{"compound": "amorphous SiO2 with 4.1 OH per nm²", "system": "reaction O-[C3H9Si]* + Mo(NtBu)2(NMe2)2 → O-Mo(NtBu)2(NMe2)* + [C3H9Si]NMe2 (Mo(NtBu)2(NMe2)2 = bis(tert-butylimido)bis(dimethylamido)molybdenum) at a full inhibitor layer of (dimethylamino)trimethylsilane (bound by SiMe3(NMe2) + H* → SiC3H9* + C2H7N; 2.8 per nm²), less one molecule per cell,, 1.45 nm² cell, gas at 10 Pa", "method": "transition-state theory on r2SCAN+rVV10", "remark": "not checked against measurements; an unconfirmed saddle; one patch of a glass that a learned potential made; the slab has a lower form; with estimated vibrations", "log10 A (s⁻¹), reaction from the adsorbed state, 250 °C": 11.3, "log10 of the first-order rate constant for reaction of the adsorbed species, in s⁻¹, at 250 °C": -9.1}
{"compound": "bare W(110)", "system": "reaction [C4H7O]* + Hf(OtBu)4 → OtBu* + [C4H7O]Hf(OtBu)3* (Hf(OtBu)4 = tetrakis(tert-butoxo)hafnium) at a full inhibitor layer of butanal (bound by butanal → C4H7O* + ½ H2; 4.0 per nm²), 1.48 nm² cell, gas at 10 Pa", "method": "transition-state theory on r2SCAN+rVV10", "remark": "not checked against measurements; from a constrained structure, not a true saddle; with estimated vibrations", "log10 A (s⁻¹), reaction from the adsorbed state, 250 °C": 9.7, "log10 of the first-order rate constant for reaction of the adsorbed species, in s⁻¹, at 250 °C": -32.6}
{"compound": "bare Ru(0001)", "system": "reaction [C6H15O3Si]* + Hf(NMe2)4 → NMe2* + [C6H15O3Si]Hf(NMe2)3* (Hf(NMe2)4 = tetrakis(dimethylamido)hafnium) at a full inhibitor layer of trimethoxy(propyl)silane (bound by Si(nPr)(OMe)3 → SiC6H15O3* + ½ H2; 1.9 per nm²), 1.57 nm² cell, gas at 10 Pa", "method": "transition-state theory on r2SCAN+rVV10", "remark": "not checked against measurements; an unconfirmed saddle; with estimated vibrations", "log10 A (s⁻¹), reaction from the adsorbed state, 250 °C": 8.6, "log10 of the first-order rate constant for reaction of the adsorbed species, in s⁻¹, at 250 °C": -7.6}